Computed values

[r2SCAN+rVV10] Si(110) surface with each topmost Si atom bonded to one H atom, etch step (*Si)(*SiH)2SiBr + H2O(g) → (*Si)(*SiH)SiBr(OH) + *SiH2 (H2O breaking the Si-Si chain bond), 1.25 nm² cell: Si-O distance at the transition state (a bond that the reaction forms) = 1.80 Å, Si-H distance at the transition state (a bond that the reaction forms) = 1.67 Å, scissile O–H bond length in the transition structure = 1.42 Å, scissile Si–Si bond length in the transition-state geometry = 2.63 Å, transition-state imaginary frequency ν‡ (lower limit) = 863 cm^-1
[r2SCAN+rVV10] α-cristobalite SiO2(101) with 4.9 NH2 per nm², etch step (*O)3Si(OH) + H2O(g) + H2O(g) → (*O)2Si(OH)2 + *OH + H2O(g) (H2O breaking the Si-O back bond, with a second H2O as the proton's relay), 1.63 nm² cell (remark: the surface is metastable, as it has a lower form): Si-O distance at the transition state (a bond that the reaction forms) = 1.79 Å, transition-state O-H distance, shorter of the two bonds made = 1.11 Å, transition-state O-H distance, longer of the two bonds made = 1.33 Å, transition-state O-H bond length, shorter of the two bonds broken = 1.13 Å, O···H distance in the TS, longer of the two bonds that break = 1.33 Å, scissile Si–O bond length in the transition structure = 1.82 Å